Simulation summary

[DFT (r2SCAN)] niobium trialuminide (I4/mmm), D022 structure, in tension along [101], other stresses relaxed (remark: not checked against measurements): engineering tensile strain at the peak stress = 17.5 %